Computed values

formula; case; method; remark; shortest bond from adsorbate Mo to surface Co [Å]
MoCl5 adsorbed on bare Co(0001); coverage 1.19 per nm², intact; vdW-DF2; at best metastable, as a reacted form is lower in r2SCAN+rVV10; 2.44